formula  symmetry  case  theory  result
Au₂SiSb  R3m  with the lattice vectors of Au₂GaSb  WC  N(E) within ~0.2 eV of E_F 0.465 states/eV per atom; Fermi-surface average of v_F 8.623 10⁵ m/s
Y₂NiAg  Amm2  -  r2SCAN+rVV10  N(E) within ~0.2 eV of E_F 0.627 states/eV per atom; Fermi-surface average of v_F 4.149 10⁵ m/s
Ti₃Nb  Amm2  -  DFT (PBEsol)  N(E) within ~0.2 eV of E_F 1.690 states/eV per atom; Fermi-surface average of v_F 2.534 10⁵ m/s; direction-averaged ω_p 4.865 eV; bulk resistivity × MFP, directional mean 6.393 10⁻¹⁶ Ω m²
TaFeIr₂  I-4m2  with the lattice vectors of CrFeIr₂  hybrid DFT (HSE06)  N(E) within ~0.2 eV of E_F 0.258 states/eV per atom; spin polarization around the Fermi energy -13.35 %; maximum site-projected spin moment 3.324 μB
Fe₅Ge  Cmmm  -  DFT (LDA)  N(E) within ~0.2 eV of E_F 1.067 states/eV per atom; spin polarization around the Fermi energy -20.37 %; maximum site-projected spin moment 2.356 μB
MgCu4Sn-type MgYNi₄  -  -  WC  N(E) within ~0.2 eV of E_F 0.855 states/eV per atom
Zr3V3SiAs2  P-62m  on the lattice of Zr3Ti3SiAs2  hybrid DFT (HSE06)  N(E) within ~0.2 eV of E_F 0.233 states/eV per atom; spin polarization around the Fermi energy -94.62 %; maximum site-projected spin moment 2.009 μB
rock-salt ScSe  Fm-3m  +1.5% biaxial strain in the (110) plane  r2SCAN-L  N(E) within ~0.2 eV of E_F 0.661 states/eV per atom; Fermi-surface average of v_F 6.041 10⁵ m/s; strain energy 4.145 meV atom⁻¹; mean in-plane normal stress in the tension-positive convention 2.208 GPa